Calculated properties

monoclinic Zn2NaKH2Te2 in P21/m | r²SCAN+rVV10 | bulk modulus B: 16 GPa
TiO2 in C2/m | r2SCAN | bulk modulus B: 188 GPa; vs measured: TiO2 (rutile, P42/mnm): bulk modulus 213.6 GPa (single crystal, 298 K, isothermal, ultrasonic)
monoclinic tantalum iridium silicide TaIr4Si in P21/m | r2SCAN | bulk modulus B: 315 GPa
rhombohedral gold chromium sulfide AuCrS2 in R-3m | r²SCAN+rVV10 | bulk modulus B: 92 GPa
monoclinic dicobalt trioxide in Cm | r²SCAN+U+rVV10 | bulk modulus B: 187 GPa
orthorhombic magnesium tin selenide Mg2SnSe4 in Cmmm | r²SCAN+rVV10 | bulk modulus B: 50 GPa
Ta in Im-3m | r2SCAN | bulk modulus B: 203 GPa; vs measured: bulk modulus 200 GPa (bcc)
orthorhombic Y-Ni-Ga compound Y2Ni4Ga3 in Cmce | r2SCAN | bulk modulus B: 123 GPa
rhombohedral cesium calcium mercury fluoride Cs2CaHgF6 in R3 | r2SCAN | bulk modulus B: 24 GPa
PtMo15O47 in P1 | r2SCAN | bulk modulus B: 31 GPa
Cs3WAsSe3 in Pnma | r2SCAN | bulk modulus B: 15 GPa
orthorhombic hafnium tin oxide HfSn3O8 in Pmma | r2SCAN | bulk modulus B: 212 GPa
orthorhombic Sr-Co-Ga compound SrCo2Ga5 in Immm | r2SCAN | bulk modulus B: 64 GPa
Y4Ni17Ru3 in P-62m | r2SCAN | bulk modulus B: 158 GPa
orthorhombic Mo2HfMnZn2Ba6O18 in Immm | r2SCAN | bulk modulus B: 142 GPa
tetragonal rhodium tantalum vanadium oxide RhTaVO6 in P42nm | r²SCAN+U | bulk modulus B: 255 GPa
rhombohedral titanium platinum gold carbide Ti12Pt2Au4C9 in R-3m | r2SCAN | bulk modulus B: 204 GPa
cubic rubidium sodium lithium silicide Rb6NaLiSi8 in P213, spin polarization neglected | r²SCAN+rVV10 | bulk modulus B: 19 GPa
L21 InAu2Tm | r2SCAN | bulk modulus B: 108 GPa
Li3AcN2 in Ia-3 | r2SCAN | bulk modulus B: 64 GPa
tetragonal tantalum tungsten arsenide Ta4W3As2 in I4/mmm | r2SCAN | bulk modulus B: 132 GPa
SrSO4 in Ia-3d | PBEsol | bulk modulus B: 51 GPa; vs measured: SrSO4 (celestite, Pnma): bulk modulus 81.8 GPa (single crystal, 298 K, adiabatic)
tetragonal osmium beryllium silicide OsBeSi in I4mm | r2SCAN | bulk modulus B: 256 GPa
monoclinic CuSi2O5 in P21/c | r²SCAN+U+rVV10 | bulk modulus B: 84 GPa
trigonal Be6TeS5 in P3m1 | r2SCAN | bulk modulus B: 87 GPa
IrSi2 in C2/m | PBEsol | bulk modulus B: 195 GPa
rhombohedral barium strontium oxide Ba6SrO7 in R-3 | r2SCAN | bulk modulus B: 77 GPa
orthorhombic tungsten cobalt nickel boride W4CoNiB4 in Pmmm | r2SCAN | bulk modulus B: 353 GPa
orthorhombic silver niobium oxide AgNb2O6 in Immm | r2SCAN | bulk modulus B: 184 GPa
tetragonal zinc beryllium sulfide ZnBeS2 in I-42d | r2SCAN | bulk modulus B: 88 GPa
monoclinic titanium technetium oxide Ti7TcO16 in C2/c | r2SCAN | bulk modulus B: 194 GPa
TmSb in Fm-3m | r²SCAN+rVV10 | bulk modulus B: 70 GPa